HSE06 run on MoRhPt2Al4 (space group P4mm) finished: ΔEf = -0.86 eV per atom
r²SCAN run on Ba5PbSr2Ta4O18 (space group P-6) finished: ΔEf = -3.12 eV per atom
WC run on ZrNiCuAl (space group F-43m) finished: ΔEf = -0.52 eV per atom
r²SCAN run on BaMgPdCd (space group R3m) finished: ΔEf = -0.45 eV per atom
r²SCAN run on SrCaLa2Pt8 (space group C2/m) finished: ΔEf = -0.98 eV per atom
HSE06 run on ZrAu4 (space group I4/m) finished: ΔEf = -0.44 eV per atom
LDA run on CuHg2GaS4 (space group I-4) finished: ΔEf = -0.51 eV per atom
r²SCAN run on CdHg2S3 (space group Cc) finished: ΔEf = -0.42 eV per atom
AM05 run on ZrHf2NbN4 (space group P4/mmm) (remark: doubtful: it includes the strain energy of another functional's geometry) finished: ΔEf = -1.65 eV per atom
r²SCAN run on Cs2Li4BiSb (space group Pmm2) finished: ΔEf = -0.67 eV per atom
r²SCAN run on InGaAl2Sb4 (space group P-4m2) finished: ΔEf = -0.24 eV per atom
LDA run on CuInW2O8 (space group C2/c) (remark: doubtful: it includes the strain energy of another functional's geometry) finished: ΔEf = -2.10 eV per atom
PBEsol run on Hf3MoRu2 (space group P4/mmm) finished: ΔEf = -0.50 eV per atom
PBEsol run on BaMgSO (space group Cmcm) finished: ΔEf = -2.27 eV per atom
MACE-MPA-0 (machine-learned potential) run on TaTiGe (space group P-62m) finished: ΔEf = -0.50 eV per atom
r²SCAN+rVV10 run on Ca6Ni3Pd2Rh (space group Immm) finished: ΔEf = -0.18 eV per atom
RPA@r²SCAN run on RbIrS2 (space group P-3m1) finished: ΔEf = -0.86 eV per atom
HSE06 run on WO3 (space group Im-3) (remark: doubtful) finished: ΔEf = -2.07 eV per atom; vs observed: WO3 (distorted ReO3 type): formation enthalpy -200 kcal/mol (298 K)
r²SCAN run on Li2CaMgBr6 (space group R3) finished: ΔEf = -1.99 eV per atom
LDA run on Ti2AlC (space group R3m) (remark: doubtful: it includes the strain energy of another functional's geometry) finished: ΔEf = -0.75 eV per atom
r²SCAN run on YTiHfIr2 (space group I-4m2) finished: ΔEf = -0.88 eV per atom
PBEsol run on MgZn4Te5 (space group I-4) finished: ΔEf = -0.48 eV per atom
r²SCAN run on CsKSbF6 (space group P3m1) finished: ΔEf = -2.71 eV per atom
PBEsol run on LiYS2 (space group I-42d) finished: ΔEf = -1.66 eV per atom